First-principles data

At the GGA-PBEsol level, HfZrN2F2 (P-4m2) (+2% uniaxial strain along [110]) shows an εs of 34.